Computed values

Task: estimate the r2SCAN+D3(BJ) result for Te(S) (site 1 of 5) in 15R-ZnS (R3m) (1 in 15).
Answer: substitution energy 1.45 eV

Q: What does r2SCAN+D3(BJ) give for a 2D slab of WSTe (R3m) (1 layer)?
A: The cleavage energy E_cl is 0.46 J/m².